Calculated properties

With r2SCAN, we obtain for zirconium nickel tin (P6₃mc) a modulus of the nickel nuclear quadrupole coupling e²Qq/h of 3.15 MHz, a highest zero-field quadrupole resonance frequency of the Ni nuclei of 1.57 MHz, a principal component of the electric field gradient at the tin site of 7.78 ×10²¹ V/m² and an electric field gradient asymmetry η at the tin nucleus of 0.00.
Calculations on ScHf4NbSi4 (P4/m) with r2SCAN yield a modulus of the hafnium nuclear quadrupole coupling e²Qq/h of 260 MHz, a highest zero-field quadrupole resonance frequency of the Hf nuclei of 49.8 MHz, a principal component of the electric field gradient at the niobium site of 0.34 ×10²¹ V/m², an electric field gradient asymmetry η at the niobium nucleus of 0.00, a modulus of the niobium nuclear quadrupole coupling e²Qq/h of 2.61 MHz and a highest zero-field quadrupole resonance frequency of the Nb nuclei of 0.434 MHz.